Simulation summary

ScCrB4 in No. 55; r²SCAN; heat of formation: -0.74 eV atom⁻¹
BaFeF4 in No. 36; r2SCAN+rVV10; heat of formation: -3.32 eV atom⁻¹
MnSe2O7 in No. 148; r2SCAN+U; heat of formation: -0.98 eV atom⁻¹
ScBe2C2 in No. 164; r²SCAN; heat of formation: -0.34 eV atom⁻¹